First-principles data

1. Ga2Cu4AgLiS8 (Amm2, no. 38), under biaxial strain of -2% in the (010) plane: r2SCAN mean atomic volume 18.5 Å³ per atom
2. K2RbP (P4/mmm, no. 123), ordered, space group P4/mmm, 67% unlike pairs: PBEsol calculated E_gap 0.00 eV